Within TM, GaIBr (space group C2/m, #12) is found to have a hole mass (harmonic mean over directions) of 0.778 m_e. Within DFT-PBEsol, BaSrZn2O2S2 (space group P3m1) is found to have an elastic constant C13 of 45.25 GPa, an elastic constant C33 of 89.08 GPa, an elastic constant C44 of 31.00 GPa, a Poisson's ratio (Hill average) of 0.309, a longitudinal speed of sound in a polycrystal of 4.674 km/s and a transverse speed of sound in a polycrystal of 2.459 km/s.